[SevenNet-0 (machine-learned potential)] RbNaMoF6 [P312]: bulk modulus = 19 GPa
[MACE-MPA-0 (machine-learned potential)] K1 Sb1 Sr1 [#194]: bulk modulus = 23 GPa
[PET-OMat-S (machine-learned potential)] Ag2 Al5 [#12]: bulk modulus = 79 GPa
[PET-OMat-S (machine-learned potential)] SrCo2Ga2 [Fddd]: bulk modulus = 72 GPa
[MACE-MPA-0 (machine-learned potential)] Au4Ag4Pb [I4/mmm]: bulk modulus = 80 GPa
[MACE-MPA-0 (machine-learned potential)] TlPtF3 [Pm-3m]: bulk modulus = 79 GPa
[SevenNet-0 (machine-learned potential)] Ag9 Ni1 Ta2 [#123], same cell size and shape as Ta₂Pt₉Ni: bulk modulus = 212 GPa
[rVV10] Cd2 Cl6 Mg1 [#12]: bulk modulus = 25 GPa
[GGA-PBEsol] NbO₂ (niobium dioxide) [#12]: bulk modulus = 178 GPa; vs experiment: NbO2 (tetragonal, I41/a): bulk modulus 234.19 GPa (296 K, isothermal, Hill average from single-crystal constants, ultrasonic pulse)
[PET-OMat-S+D3(BJ) (machine-learned potential)] Pb1 S4 Sr3 [#123], same cell size and shape as Sr₃CaS₄: bulk modulus = 61 GPa
[PET-OMat-S (machine-learned potential)] Al3 As1 Ga2 Sb4 [#8]: bulk modulus = 49 GPa
[PBEsol+U] CaNiBr6 [R-3]: bulk modulus = 40 GPa
[MACE-MPA-0 (machine-learned potential)] Fe4 Ga1 Hf5 [#123]: bulk modulus = 130 GPa
[GGA-PBEsol] La4Tl2O [I4/mmm]: bulk modulus = 59 GPa
[MACE-MPA-0 (machine-learned potential)] Fe5CoRh2 [P42/mmc]: bulk modulus = 202 GPa
[PET-OMat-S (machine-learned potential)] Cu1 La3 [#123]: bulk modulus = 31 GPa
[PET-MAD-S 1.6 (machine-learned potential)] Ag1 Au1 Ba2 In1 [#44]: bulk modulus = 35 GPa
[PET-OMat-S+D3(BJ) (machine-learned potential)] Br1 Ca4 H1 P2 [#166]: bulk modulus = 34 GPa
[MACE-MPA-0 (machine-learned potential)] MnCo2Ir2ZnGa2 [P4mm]: bulk modulus = 194 GPa
[MACE-MPA-0 (machine-learned potential)] Cd6 Hg1 Te7 [#119]: bulk modulus = 34 GPa
[MACE-MPA-0 (machine-learned potential)] Fe3Cu4 [R3]: bulk modulus = 135 GPa
[r²SCAN] Co1 Ir1 Si1 [#129]: bulk modulus = 274 GPa
[GGA-PBEsol] Bi1 Ga4 P3 [#121]: bulk modulus = 70 GPa
[HSE06+D3] C7H5As [Pc]: bulk modulus = 7 GPa